{"formula": "Ge3SnO8", "sg": "Pmmm, orthorhombic", "xc": "r2SCAN meta-GGA", "crystal density [g/cc]": 6.385, "average distance from each atom to its closest neighbor [Å]": 1.903, "lattice parameter along the a axis [Å]": 2.965, "b-axis lattice constant [Å]": 6.360, "lattice constant c [Å]": 6.407, "mean bond length between the Sn site and its 6 nearest neighbours [Å]": 2.008}
{"formula": "Ti3NbSi8 (titanium niobium silicide)", "sg": "Cm, monoclinic", "xc": "r2SCAN meta-GGA", "crystal density [g/cc]": 4.450, "average distance from each atom to its closest neighbor [Å]": 2.491, "lattice parameter along the a axis [Å]": 7.055, "b-axis lattice constant [Å]": 7.172, "lattice constant c [Å]": 7.027, "β angle of the conventional unit cell [degrees]": 104.5}
{"formula": "Bi4S4I3Cl", "sg": "Cm, monoclinic", "xc": "r2SCAN+D3(BJ)", "crystal density [g/cc]": 5.958, "average distance from each atom to its closest neighbor [Å]": 2.869, "lattice parameter along the a axis [Å]": 27.26, "b-axis lattice constant [Å]": 4.117, "lattice constant c [Å]": 7.102, "β angle of the conventional unit cell [degrees]": 105.1}
{"formula": "intermetallic LaYCuZn", "sg": "F-43m, cubic", "xc": "GGA-PBEsol", "crystal density [g/cc]": 6.515, "average distance from each atom to its closest neighbor [Å]": 3.091, "lattice parameter along the a axis [Å]": 7.138, "mean bond length between the Cu site and its 8 nearest neighbours [Å]": 3.091}
{"formula": "intermetallic BaAg3Ga", "sg": "I4mm, tetragonal", "xc": "r2SCAN meta-GGA", "crystal density [g/cc]": 7.312, "average distance from each atom to its closest neighbor [Å]": 2.794, "lattice parameter along the a axis [Å]": 4.885, "lattice constant c [Å]": 10.10, "average bond length from Ag to its 4 closest atoms [Å]": 2.751}
{"formula": "ScGaN2 (scandium gallium nitride)", "sg": "P4mm, tetragonal", "xc": "HSE06 hybrid DFT", "crystal density [g/cc]": 5.684, "average distance from each atom to its closest neighbor [Å]": 2.095, "lattice parameter along the a axis [Å]": 3.115, "lattice constant c [Å]": 12.89, "mean bond length between the Ga site and its 6 nearest neighbours [Å]": 2.167}
{"formula": "Mg2RuPtCu4", "sg": "I4/mmm", "xc": "r2SCAN meta-GGA", "crystal density [g/cc]": 9.208, "average distance from each atom to its closest neighbor [Å]": 2.670, "lattice parameter along the a axis [Å]": 5.359, "lattice constant c [Å]": 7.523, "mean bond length between the Ru site and its 12 nearest neighbours [Å]": 2.673}
{"formula": "intermetallic RuAl5", "sg": "P-3m1, trigonal", "xc": "r2SCAN meta-GGA", "crystal density [g/cc]": 4.247, "average distance from each atom to its closest neighbor [Å]": 2.689, "lattice parameter along the a axis [Å]": 2.848, "lattice constant c [Å]": 13.14, "mean bond length between the Ru site and its 12 nearest neighbours [Å]": 2.693}